{"compound": "GeMgO₂", "space_group": "No. 62", "system": "(001) surface, 10.1 Å slab", "method": "PBE0@PBE", "E_vac − E_VBM [eV]": 6.3}
{"compound": "TiSiN2O", "space_group": "Cc", "method": "DFT-PBEsol", "volume [Å3/atom]": 14}
{"compound": "NbS₂Se₆W₃", "space_group": "No. 1", "system": "neutral tungsten vacancy defect (VW) (site 1 of 3), 24 atoms per supercell", "method": "PBE+D3(BJ)", "density of states N(E) averaged over approximately E_F ± 0.4 eV [states/eV per atom]": 0.466}
{"compound": "ordered Hf₀.₅Ti₀.₅O₂", "space_group": "No. 13", "system": "(001) surface, 5.1 Å slab", "method": "DFT-PBEsol", "electron affinity (EA) [eV]": 3.2}
{"compound": "SnMoS4", "space_group": "Cm", "method": "DFT (LDA)", "volume [Å3/atom]": 19}
{"compound": "C₄TaW₃", "space_group": "No. 25", "system": "selenium-for-carbon substitution (SeC) (next to 2 Ta and 4 W), 1 of 16 replaced", "method": "DFT-PBE", "remark": "doubtful: it includes the strain energy of another functional's geometry", "substitutional energy [eV]": 2.5}
{"compound": "C₅Mo₂NbW₂", "space_group": "No. 156", "system": "neutral tungsten vacancy defect (VW) (site 2 of 2), 40 atoms per supercell", "method": "DFT-r2SCAN", "average outward breathing displacement of the defect's nearest neighbours [Å]": 0.106, "displacement d_max of the most displaced host atom [Å]": 0.136}
{"compound": "Ge₂NiPd₂Ru", "space_group": "No. 115", "method": "DFT-PBEsol", "volume [Å3/atom]": 14}
{"compound": "MnFe3", "space_group": "Cmmm", "method": "DFT-PBEsol", "volume [Å3/atom]": 11}
{"compound": "ordered Ti₀.₅Zr₀.₅O₂", "space_group": "No. 14", "method": "LAK", "volume [Å3/atom]": 12}
{"compound": "AgCuLa₂Sb₄", "space_group": "No. 115", "method": "PET-MAD-S 1.6 (machine-learned potential)", "volume [Å3/atom]": 26}
{"compound": "BO₄Sb", "space_group": "No. 141", "system": "(110) surface, 6.7 Å slab", "method": "DFT-PBEsol", "surface formation energy [J/m^2]": 1.2}